DFT results

The initial uptake of tricarbonyl(trimethylenemethane)ruthenium after the inhibitor butylphosphonic acid (100 Pa; a layer with a one-molecule gap in each cell wherever it stays) on bare Ru(0001) vs. a-TiO2 (4.1 OH/nm²) (P_prec = 10 Pa) was studied in transition-state theory on optB88-vdW//r²SCAN+rVV10 (no better than guessing on published processes) (remark: r2SCAN+rVV10 missed its lab check on sticking probabilities; first steps on ideal surfaces, not a film's selectivity; one patch of a glass that a learned potential made; this approach missed its lab check on selectivity; uptake on Ru(0001) is rough; uptake on TiO2 is rough), where its log10 of the uptake rate on Ru(0001) over that on TiO2 (150 °C) equals -6.5 and its log10 of the uptake rate on Ru(0001) over that on TiO2 (250 °C) equals -5.3.